Simulation summary

When the (110) surface plane of cubic FeTi [No. 221] (film thickness 10.3 Å) is calculated with GGA-PBEsol (remark: doubtful), the D(E) averaged from about 0.2 eV below to about 0.2 eV above EF is 0.810 states/eV per atom. We ran revPBE on the (110) surface plane of orthorhombic CoMnNiPd [No. 25] (film thickness 4.2 Å) and found that its D(E) averaged from about 0.2 eV below to about 0.2 eV above EF is 1.053 states/eV per atom, its spin polarisation of the electronic states near the Fermi level is -65.92 % and its maximum local spin moment is 3.941 μ_B. We ran GGA-PBEsol on orthorhombic GePdPtSi [No. 31] and found that its D(E) averaged from about 0.2 eV below to about 0.2 eV above EF is 0.256 states/eV per atom. We ran GGA-PBE on a film with its surfaces parallel to the (111) planes of InSc₃ (ca. 8 Å thick, outermost indium exchanged for magnesium) and found that its D(E) averaged from about 0.2 eV below to about 0.2 eV above EF is 1.740 states/eV per atom. When the (100) surface plane of tetragonal B₂CNi₂Y [No. 139] (film thickness 7.1 Å) is calculated with RPBE, the D(E) averaged from about 0.2 eV below to about 0.2 eV above EF is 0.502 states/eV per atom. We ran PBE+rVV10L on the (112̄0) surface plane of rhombohedral CoCu [No. 166] (film thickness 3.7 Å) and found that its D(E) averaged from about 0.2 eV below to about 0.2 eV above EF is 1.142 states/eV per atom, its spin polarisation of the electronic states near the Fermi level is -70.24 % and its maximum local spin moment is 1.882 μ_B. When the (010) surface plane of orthorhombic C₃MoNbW [No. 38] (film thickness 5.9 Å) is calculated with GGA-PBE, the D(E) averaged from about 0.2 eV below to about 0.2 eV above EF is 0.587 states/eV per atom. We ran LDA (VWN) on a nanosheet of tetragonal SiSnTe [No. 129] (2 monolayers) and found that its D(E) averaged from about 0.2 eV below to about 0.2 eV above EF is 0.479 states/eV per atom. When the (11-20) surface of RuIr [R-3m] (6.8 Å film) is calculated with revPBE, the D(E) averaged from about 0.2 eV below to about 0.2 eV above EF is 1.398 states/eV per atom. We ran r²SCAN on the (110) surface of CsRb3 [Fm-3m] (16.0 Å film) and found that its D(E) averaged from about 0.2 eV below to about 0.2 eV above EF is 0.898 states/eV per atom. When a film with its surfaces parallel to the (101̄0) planes of Al (thickness t ≈ 7 Å) is calculated with GGA-PBE, the D(E) averaged from about 0.2 eV below to about 0.2 eV above EF is 0.444 states/eV per atom. We ran PBE+D3(BJ) on monoclinic SSe₃SnV [No. 8] and found that its D(E) averaged from about 0.2 eV below to about 0.2 eV above EF is 0.479 states/eV per atom, its spin polarisation of the electronic states near the Fermi level is 35.00 % and its maximum local spin moment is 0.732 μ_B. We ran GGA-PBE on the (001) surface plane of monoclinic ordered PdTe₀.₅S₁.₅ [No. 4] (film thickness 6.2 Å) (remark: doubtful: the cells may differ in a second way, such as a distortion that only some of them made, so their differences needn't come from the stated change) and found that its D(E) averaged from about 0.2 eV below to about 0.2 eV above EF is 0.213 states/eV per atom. We ran GGA-PBE on orthorhombic ordered TaAs₀.₅P₀.₅ [No. 44] and found that its D(E) averaged from about 0.2 eV below to about 0.2 eV above EF is 0.133 states/eV per atom. We ran GGA-PBEsol on a film with its surfaces parallel to the (001) planes of Ca₂CuO₃ (ca. 12 Å thick, outermost calcium exchanged for strontium) (remark: doubtful) and found that its D(E) averaged from about 0.2 eV below to about 0.2 eV above EF is 0.119 states/eV per atom. We ran PBE+D3 on the (11-20) surface of ZnSnN2 [P-6m2] (5.4 Å film) and found that its D(E) averaged from about 0.2 eV below to about 0.2 eV above EF is 0.315 states/eV per atom. We ran GGA-PBEsol on the (001) surface plane of orthorhombic TaW₂ [No. 69] (film thickness 6.8 Å) and found that its D(E) averaged from about 0.2 eV below to about 0.2 eV above EF is 0.888 states/eV per atom. When monoclinic In₆Sn [No. 12] is calculated with r²SCAN, the D(E) averaged from about 0.2 eV below to about 0.2 eV above EF is 0.423 states/eV per atom. We ran GGA-PBE on the (100) surface plane of tetragonal GeSiW [No. 107] (film thickness 8.1 Å) and found that its D(E) averaged from about 0.2 eV below to about 0.2 eV above EF is 0.546 states/eV per atom. We ran optB88-vdW on the (010) surface of TiAl2 [Cmmm] (17.9 Å film) and found that its D(E) averaged from about 0.2 eV below to about 0.2 eV above EF is 0.444 states/eV per atom. When rock-salt TiN [Fm-3m] is calculated with GGA-PBE, the D(E) averaged from about 0.2 eV below to about 0.2 eV above EF is 0.408 states/eV per atom and the Fermi-surface average of vF is 7.221 10⁵ m/s. When CSi7 [R3m] is calculated with LDA, the D(E) averaged from about 0.2 eV below to about 0.2 eV above EF is 0.070 states/eV per atom. We ran r²SCAN on trigonal CrSeTe [No. 156] and found that its D(E) averaged from about 0.2 eV below to about 0.2 eV above EF is 0.423 states/eV per atom, its Fermi-surface average of vF is 5.545 10⁵ m/s, its spin polarisation of the electronic states near the Fermi level is 39.87 % and its maximum local spin moment is 2.739 μ_B. We ran GGA-PBE on a (001) film of ScS (about 8 Å thick, with In for the outermost Sc) and found that its D(E) averaged from about 0.2 eV below to about 0.2 eV above EF is 0.921 states/eV per atom.